KUO11N3 (space group C2/c), V_K migration, ion charge: 1, path: the easiest that leads in all three directions; r2SCAN on a learned potential's paths; migration barrier in all three directions 1.54 eV
L10 iron palladium, dilute Co solute; r²SCAN (remark: it replaces Fe; with a chemical potential of -0.02 eV for the replaced atom); heat of solution from its element 0.16 eV